With r²SCAN, we obtain for orthorhombic MgSnPAs in I2₁2₁2₁ a lattice constant a of 5.960 Å, a lattice constant b of 6.031 Å and a lattice constant c of 11.70 Å.
Calculations on a neutral C monovacancy (site 3 of 3) in monoclinic HfTi₃Mo₄C₈ in P2/m (32-atom cell, from the pure elements) with GGA-PBEsol yield a formation energy of -0.27 eV.